Formula; Case; Theory; Remark; Result
asymmetric Σ27 35.4° (1 -4 1)/(-11 -4 5) GB in CsCl-type NiAl with Ni on Al sites; lowest arrangement found, 3.83 antisite atoms per nm²; r2SCAN + Landauer transport; this method missed its lab check on pure metals' clean boundaries; "RA product 0.839 fΩ m²; average electron reflection coefficient, incident from the (1 -4 1) grain 45.4 %; average electron reflection coefficient, incident from the (-11 -4 5) grain 46.7 %; Landauer conductance per unit area 0.5484 ×10¹⁵ S/m²"
BCC W(110) to Os2Al3-type Ru2Al3(110) contact; listed from the bottom up, matched at 13:3 surface cells, strained by up to 2%, each crystal's close-packed rows turned from the last one's by 1°; r2SCAN + Landauer transport; "this method missed its lab check on sharp joins of pure metals; an idealized interface"; "RA product 2.89 fΩ m²; average probability that an electron coming from the lower W is reflected 72.2 %; R̄ for electrons incident from the upper Ru2Al3 57.0 %; Landauer conductance per unit area 0.2238 ×10¹⁵ S/m²"
iridium-rich antiphase boundary in CsCl-type IrAl lying on (1 1 1) with a phase shift of 1/2[1 -1 1]; -; r2SCAN + Landauer transport; "this method missed its lab check on pure metals' clean boundaries; may not be converged"; "RA product 4.80 fΩ m²; mean electron reflection probability 59.9 %; Landauer conductance per unit area 0.1250 ×10¹⁵ S/m²"
Σ3 (110) twist grain boundary in fcc Ag; -; LAK + Landauer transport; "the same calculation in r2SCAN missed its lab check; a lower structure may exist"; "RA product 0.260 fΩ m²; mean electron reflection probability 19.1 %; Landauer conductance per unit area 0.7338 ×10¹⁵ S/m²"
Σ3 (110)/(114)[1-10] asymmetric tilt grain boundary in L12 Al3Sc; -; r2SCAN + Landauer transport; "this method missed its lab check on pure metals' clean boundaries; a lower structure may exist"; "RA product 1.50 fΩ m²; average electron reflection coefficient, incident from the (110) grain 46.1 %; average electron reflection coefficient, incident from the (114) grain 46.6 %; Landauer conductance per unit area 0.3081 ×10¹⁵ S/m²"
hcp Ru(0001) / 2 atomic planes of hcp Ti(0001) / hcp Ru(0001) junction; listed from the bottom up, matched at 16:13:16 surface cells, strained by up to 1.5%, each crystal's close-packed rows turned from the last one's by 14° then 14°; PBEsol + Landauer transport; "the same calculation in r2SCAN missed its lab check on sharp joins of pure metals; an idealized interface; a layer is distorted or partly rebuilt"; "RA product 1.01 fΩ m²; mean electron reflection probability 62.8 %; Landauer conductance per unit area 0.6234 ×10¹⁵ S/m²"
the hcp Os(0001) / hcp Ru(0001) junction; listed from the bottom up, strained by up to 0.6%, close-packed rows parallel; LAK + Landauer transport; "the same calculation in r2SCAN missed its lab check; an idealized interface"; "RA product 0.0856 fΩ m²; average probability that an electron coming from the lower Os is reflected 4.51 %; mean electron reflection probability for incidence from the upper Ru 18.6 %; Landauer conductance per unit area 1.350 ×10¹⁵ S/m²"
junction between the titanium-terminated (111) face of rock-salt TiN and the (111) face of face-centered cubic aluminum; listed from the bottom up, strained by up to 3%, close-packed rows parallel; PBEsol + Landauer transport; "the same calculation in r2SCAN missed its lab check on sharp joins of pure metals; an idealized interface"; "RA product 2.78 fΩ m²; mean probability of reflection for electrons arriving from the underlying TiN 78.3 %; mean electron reflection probability for incidence from the upper Al 79.4 %; Landauer conductance per unit area 0.2837 ×10¹⁵ S/m²"
fcc Ir(111) / C54 TiSi2(001) junction; listed from the bottom up, matched at 3:1 surface cells, strained by up to 0.7%, close-packed rows parallel, with a the shortest axis and c the longest; r2SCAN + Landauer transport; "this method missed its lab check on sharp joins of pure metals; an idealized interface"; "RA product 1.47 fΩ m²; average probability that an electron coming from the lower Ir is reflected 80.0 %; R̄ for electrons incident from the upper TiSi2 31.7 %; Landauer conductance per unit area 0.3794 ×10¹⁵ S/m²"
junction of two bcc W(110) electrodes separated by N at 12.3 atoms per nm²; listed from the bottom up, close-packed rows parallel; PBEsol + Landauer transport; "the same calculation in r2SCAN missed its lab check on sharp joins of pure metals; an idealized interface"; "RA product 1.34 fΩ m²; mean electron reflection probability 54.4 %; Landauer conductance per unit area 0.4059 ×10¹⁵ S/m²"
Σ13 (320)[001] symmetric tilt grain boundary in bcc Ta; -; LAK + Landauer transport; the same calculation in r2SCAN missed its lab check; "RA product 0.655 fΩ m²; mean electron reflection probability 51.8 %; Landauer conductance per unit area 0.7914 ×10¹⁵ S/m²"
C54 TiSi2(001) / 7.7 F atoms per nm² / bcc Mo(110) junction; listed from the bottom up, matched at 4:11 surface cells, strained by up to 2%, each crystal's close-packed rows turned from the last one's by 13°, with a the shortest axis and c the longest; PBEsol + Landauer transport; "the same calculation in r2SCAN missed its lab check on sharp joins of pure metals; an idealized interface; a lower structure may exist"; "RA product 3.77 fΩ m²; mean probability of reflection for electrons arriving from the underlying TiSi2 63.3 %; mean electron reflection probability for incidence from the upper Mo 83.6 %; Landauer conductance per unit area 0.1950 ×10¹⁵ S/m²"
fcc Cu(111)–B20 CoSi(001) contact; listed from the bottom up, matched at 14:4 surface cells, strained by up to 0.5%, each crystal's close-packed rows turned from the last one's by 8°; r2SCAN + Landauer transport; "this method missed its lab check on sharp joins of pure metals; an idealized interface; sensitive to the cell, as the crystal has few channels"; "RA product 40.1 fΩ m²; average probability that an electron coming from the lower Cu is reflected 98.1 %; R̄ for electrons incident from the upper CoSi 68.8 %; Landauer conductance per unit area 0.02081 ×10¹⁵ S/m²"
Σ13 (510)[001] symmetric tilt grain boundary in C11b MoSi2; -; PBEsol + Landauer transport; "the same calculation in r2SCAN missed its lab check on pure metals' clean boundaries; sensitive to the cell, as the crystal has few channels"; "RA product 8.67 fΩ m²; mean electron reflection probability 50.7 %; Landauer conductance per unit area 0.05846 ×10¹⁵ S/m²"
W/TaN/W trilayer of bcc W(110) and approximately 5 Å of TaN quenched from the melt; the lowest in energy of 3 small samples, listed from the bottom up, close-packed rows parallel; r2SCAN + Landauer transport; "this method missed its lab check on sharp joins of pure metals; a learned potential made the glass; the film has reacted with the leads"; "RA product 3.70 fΩ m²; mean electron reflection probability 74.8 %; Landauer conductance per unit area 0.2020 ×10¹⁵ S/m²"
the Σ29 (423)[11-2] symmetric tilt grain boundary in fcc Ir; -; LAK + Landauer transport; the same calculation in r2SCAN missed its lab check; "RA product 0.575 fΩ m²; mean electron reflection probability 52.6 %; Landauer conductance per unit area 0.9143 ×10¹⁵ S/m²"
the L12 Al3Sc(111) / CsCl-type IrAl(110) junction; listed from the bottom up, matched at 5:12 surface cells, strained by up to 1.8%, each crystal's close-packed rows turned from the last one's by 19°; r2SCAN + Landauer transport; "this method missed its lab check on sharp joins of pure metals; an idealized interface; a layer is distorted or partly rebuilt"; "RA product 5.26 fΩ m²; mean probability of reflection for electrons arriving from the underlying Al3Sc 76.1 %; R̄ for electrons incident from the upper IrAl 59.6 %; Landauer conductance per unit area 0.1290 ×10¹⁵ S/m²"
θ-CuAl2/Cl/θ-CuAl2 stack ((110) leads, Al-terminated bottom lead, Al2-terminated top lead, 8.2 Cl atoms/nm²); listed from the bottom up, close-packed rows parallel; LAK + Landauer transport; "the same calculation in r2SCAN missed its lab check on sharp joins of pure metals; an idealized interface; tunneling, so only an order of magnitude"; "RA product 275 fΩ m²; mean electron reflection probability 99.6 %; Landauer conductance per unit area 0.003622 ×10¹⁵ S/m²"
fcc Rh(001) junction with an O areal density of 6.9 × 10¹⁸ m⁻² between the two Rh leads; listed from the bottom up, close-packed rows parallel; PBEsol + Landauer transport; "the same calculation in r2SCAN missed its lab check on sharp joins of pure metals; an idealized interface; a lower structure may exist"; "RA product 0.309 fΩ m²; mean electron reflection probability 42.1 %; Landauer conductance per unit area 1.362 ×10¹⁵ S/m²"
the Σ33 (225)[1-10] symmetric tilt grain boundary in CsCl-type RuAl; -; LAK + Landauer transport; "the same calculation in r2SCAN missed its lab check on pure metals' clean boundaries; a lower structure may exist"; "RA product 2.10 fΩ m²; mean electron reflection probability 73.8 %; Landauer conductance per unit area 0.3510 ×10¹⁵ S/m²"
the bcc Mo(110) / 1 atomic plane of rock-salt TiN(001) / bcc Mo(110) junction; listed from the bottom up, matched at 7:5:7 surface cells, strained by up to 2.6%, each crystal's close-packed rows turned from the last one's by 9° then 9°; LAK + Landauer transport; "the same calculation in r2SCAN missed its lab check on sharp joins of pure metals; an idealized interface; a layer is distorted or partly rebuilt"; "RA product 1.45 fΩ m²; mean electron reflection probability 62.9 %; Landauer conductance per unit area 0.4351 ×10¹⁵ S/m²"
CsCl-type RuAl(110) / 6 atomic planes of rock-salt TiN(001) / CsCl-type RuAl(110) junction; listed from the bottom up, matched at 7:10:7 surface cells, strained by up to 0.9%, each crystal's close-packed rows turned from the last one's by 9° then 9°; LAK + Landauer transport; "the same calculation in r2SCAN missed its lab check on sharp joins of pure metals; an idealized interface"; "RA product 4.73 fΩ m²; mean electron reflection probability 86.5 %; Landauer conductance per unit area 0.1827 ×10¹⁵ S/m²"
hcp Ru(0001) / D022 Al3Ti(112) junction; listed from the bottom up, matched at 13:3 surface cells, strained by up to 2%, each crystal's close-packed rows turned from the last one's by 21°; PBEsol + Landauer transport; "the same calculation in r2SCAN missed its lab check on sharp joins of pure metals; an idealized interface"; "RA product 1.62 fΩ m²; average probability that an electron coming from the lower Ru is reflected 79.5 %; R̄ for electrons incident from the upper Al3Ti 32.5 %; Landauer conductance per unit area 0.3457 ×10¹⁵ S/m²"
hcp Ti(0001) / C54 TiSi2(001) junction; listed from the bottom up, matched at 19:7 surface cells, strained by up to 0.9%, each crystal's close-packed rows turned from the last one's by 11°, with a the shortest axis and c the longest; LDA + Landauer transport; "the same calculation in r2SCAN missed its lab check on sharp joins of pure metals; an idealized interface; may not be converged; its magnetic state is unsure"; "RA product 3.43 fΩ m²; average probability that an electron coming from the lower Ti is reflected 72.9 %; R̄ for electrons incident from the upper TiSi2 62.6 %; Landauer conductance per unit area 0.1972 ×10¹⁵ S/m²"